Crystal; Space group; Case; Method; Calculated widest gap near the Fermi level [eV]; Calculated gap between filled and empty levels [eV]; Net spin moment of the cell [μB]; Largest spin moment on one atom [μB]
BaCF; C2/m, monoclinic; phosphorus atom occupying a carbon lattice site (P(C)), site fraction 1/8; PBE0; 2.380; 1.490; 1; 0.226